Computed values

The (As_N–Mn_Ga) defect complex in GaN (charge +2, spin 1, about C3v symmetry, nucleus: Ga with 3 N at 1.92 Å and 1 As at 2.32 Å, 3.8 Å from the atom with the most spin, mean of 3 alike) was studied in HSE06, where its quadrupole coupling eQVzz/h of ⁶⁹Ga equals 25.0 MHz, its field-gradient asymmetry η equals 0.13, its net spin on the atom (in its Voronoi cell) equals 0.000 electrons, its net s spin on the atom (in its PAW sphere) equals 0.001 electrons, its net p spin on the atom (in its PAW sphere) equals 0.002 electrons and its net d spin on the atom (in its PAW sphere) equals -0.001 electrons.